Task: estimate the LAK on r²SCAN geometries result for a Zn atom (bonded to 4 O; 3.33 Å from the defect) at interstitial H (charge +1; as a hydroxyl; nearest metals In at 2.4 Å, In at 2.6 Å, Zn at 2.8 Å, Zn at 2.8 Å and Ga at 2.8 Å) in amorphous InGaZnO4 generated with a cooling rate of 270 K/ps (remark: such values missed their lab check; a learned potential made the glass; the sign means little, as η is near 1).
Answer: ⁶⁷Zn quadrupole coupling C_Q (eQV_zz/h) -23.9 MHz

Task: estimate the LAK on r²SCAN geometries result for a Zn atom (bonded to 4 O at 1.91 to 2.04 Å) in a-In–Ga–Zn–O with cation ratio In:Ga:Zn = 4:2:3 (quenched sample no. 5, free of defects) (remark: such values missed their lab check; a learned potential made the glass).
Answer: ⁶⁷Zn quadrupole coupling C_Q (eQV_zz/h) -18.8 MHz

Q: What does LAK on r²SCAN geometries give for a Zn atom (neighbours O at 2.02, 2.10, 2.15 and 2.27 Å; H at 1.69 Å; nearest metal In at 3.01 Å; 1.69 Å from the defect) at an O vacancy holding two H (charge 0; as two H on metals; the missing O was bonded to 1 In and 3 Zn; nearest metals Zn at 1.8 Å, In at 2.1 Å, Zn at 2.1 Å, Zn at 2.6 Å and Zn at 3.5 Å) in a-In–Ga–Zn–O with cation ratio In:Ga:Zn = 1:1:2 (remark: such values missed their lab check; a learned potential made the glass)?
A: The ⁶⁷Zn quadrupole coupling C_Q (eQV_zz/h) is -13.1 MHz and the EFG asymmetry parameter η is 0.21.

Q: What does HSE06 on r²SCAN geometries give for a Zn atom (bonded to 4 O; 3.86 Å from the defect) at an O vacancy holding one H (charge +1; as H on metal; the missing O was bonded to 1 Ga and 2 Zn; nearest metals Ga at 1.9 Å, Zn at 2.0 Å, Zn at 2.8 Å, Zn at 3.0 Å and Zn at 3.3 Å) in a-In–Ga–Zn–O with cation ratio In:Ga:Zn = 2:1:1 (remark: such values missed their lab check; a learned potential made the glass)?
A: The ⁶⁷Zn quadrupole coupling C_Q (eQV_zz/h) is 25.5 MHz.

Task: estimate the LAK on r²SCAN geometries result for a Zn atom (bonded to 3 O; to 4 O without the defect; 2.27 Å from the defect) at an O vacancy (charge 0; the missing O was bonded to 3 In and 1 Zn; nearest metals In at 1.7 Å, In at 2.1 Å, Zn at 2.3 Å, In at 2.4 Å and Zn at 3.3 Å) in a-In–Ga–Zn–O with cation ratio In:Ga:Zn = 4:1:1 (remark: such values missed their lab check; a learned potential made the glass; it may ionize in a larger cell).
Answer: ⁶⁷Zn quadrupole coupling C_Q (eQV_zz/h) 39.6 MHz

Task: estimate the HSE06 on r²SCAN geometries result for a Zn atom (bonded to 4 O; 2.67 Å from the defect) at interstitial H (charge -1; as a hydroxyl; nearest metals Zn at 2.7 Å, In at 2.8 Å, In at 2.8 Å, In at 2.8 Å and Zn at 2.9 Å) in a-In–Ga–Zn–O with cation ratio In:Ga:Zn = 5:1:3 (remark: such values missed their lab check; a learned potential made the glass; it may ionize in a larger cell; metals trap two of the electrons, and in HSE06 such forms are almost never as stable as charge +1; includes a lasting rearrangement of the glass; the sign means little, as η is near 1).
Answer: ⁶⁷Zn quadrupole coupling C_Q (eQV_zz/h) 16.8 MHz

Q: What does LAK on r²SCAN geometries give for a Zn atom (neighbours O at 2.00, 2.01 and 2.08 Å; H at 1.58 Å; nearest metal Zn at 3.08 Å; 1.58 Å from the defect) at interstitial H (charge -1; as H on metal; nearest metals Zn at 1.6 Å, Zn at 1.9 Å, Zn at 2.8 Å, Zn at 3.0 Å and In at 3.1 Å) in amorphous In-Ga-Zn oxide (In:Ga:Zn = 2:1:3) (remark: such values missed their lab check; a learned potential made the glass; the structure isn't a minimum in HSE06; usually not the lowest form at this charge; the sign means little, as η is near 1)?
A: The ⁶⁷Zn quadrupole coupling C_Q (eQV_zz/h) is 16.5 MHz and the EFG asymmetry parameter η is 0.94.

Task: estimate the r2SCAN result for a Zn atom (bonded to 4 O; 3.89 Å from the defect) at an O vacancy (charge +2; the missing O was bonded to 1 In, 1 Ga and 2 Zn; nearest metals Zn at 1.7 Å, Zn at 2.1 Å, Ga at 2.3 Å, In at 2.7 Å and Zn at 3.1 Å) in a-In–Ga–Zn–O with cation ratio In:Ga:Zn = 1:1:4 (remark: such values missed their lab check; a learned potential made the glass).
Answer: ⁶⁷Zn quadrupole coupling C_Q (eQV_zz/h) 23.7 MHz and EFG asymmetry parameter η 0.33